At the r2SCAN+rVV10 level, fcc Ag(111) grown on hexagonal ZnO(11-20) (remark: this method failed a lab check: work of separation) shows a work of separation per unit area of 1.10 J m-2. At the r2SCAN+rVV10 level, F-43m CdS(110) on Fm-3m CaS(100) shows a work of separation per unit area of 0.699 J m-2, a shortest interfacial contact distance of 2.69 angstrom and an interfacial dipole shift of 1.64 eV. At the r2SCAN+rVV10 level, hexagonal YCu5(10-10) grown on cubic Ge(111), fit 2 (remark: this method failed a lab check: work of separation) shows a work of separation per unit area of 2.50 J m-2. At the r2SCAN+rVV10 level, fcc Al(100) grown on cubic SrMnO3(100) (remark: this method failed a lab check: work of separation) shows a work of separation per unit area of 4.15 J m-2. According to r2SCAN+rVV10, Fm-3m RbI(100) on Fm-3m K2Se(110) has a work of separation per unit area of 0.348 J m-2, a shortest interfacial contact distance of 3.39 angstrom and an interfacial dipole shift of 0.107 eV. According to r2SCAN+rVV10, cubic BaTe(100) grown on cubic Rb2Te(110), fit 2 has a work of separation per unit area of 0.322 J m-2, a shortest interfacial contact distance of 3.51 angstrom and an interfacial dipole shift of 0.422 eV. At the r2SCAN+rVV10 level, cubic BaF2(110) grown on monoclinic ScNbO4(110) shows a work of separation per unit area of 0.666 J m-2, a shortest interfacial contact distance of 2.04 angstrom and an interfacial dipole shift of -1.79 eV. At the r2SCAN+rVV10 level, orthorhombic LaCrO3(100) grown on perovskite CaSnO3(100) shows a work of separation per unit area of 3.40 J m-2, a shortest interfacial contact distance of 2.00 angstrom and an interfacial dipole shift of -0.463 eV. According to r2SCAN+rVV10, orthorhombic InBr(010) grown on PbFCl-type BaHBr(001) has a work of separation per unit area of 0.289 J m-2, a shortest interfacial contact distance of 3.01 angstrom and an interfacial dipole shift of -0.342 eV. According to r2SCAN+rVV10, orthorhombic Cr3C2(001) grown on trigonal MgO2H2(0001) (remark: this method failed a lab check: work of separation) has a work of separation per unit area of 0.512 J m-2. At the r2SCAN+rVV10 level, hexagonal Cr2AlC(0001) grown on tetragonal HfO2(101) (remark: this method failed a lab check: work of separation) shows a work of separation per unit area of 2.27 J m-2. At the r2SCAN+rVV10 level, cubic Mg2Ge(110) grown on cubic antiperovskite Ca3PN(110) shows a work of separation per unit area of 1.21 J m-2, a shortest interfacial contact distance of 2.04 angstrom and an interfacial dipole shift of 1.73 eV. At the r2SCAN+rVV10 level, cubic SrCl2(110) grown on tetragonal SnO2(110) shows a work of separation per unit area of 0.883 J m-2, a shortest interfacial contact distance of 2.40 angstrom and an interfacial dipole shift of -1.80 eV. According to r2SCAN+rVV10, body-centered tetragonal In(001) grown on cubic BaSe(100) (remark: this method failed a lab check: work of separation) has a work of separation per unit area of 0.543 J m-2. At the r2SCAN+rVV10 level, bilayer GaS (remark: this method failed a lab check: work of separation) shows a separation energy per unit area of 0.240 J m-2. According to r2SCAN+rVV10, tetragonal SnO2(100) grown on trigonal MgBr2(0001) has a work of separation per unit area of 0.241 J m-2, a shortest interfacial contact distance of 3.19 angstrom and an interfacial dipole shift of 0.466 eV.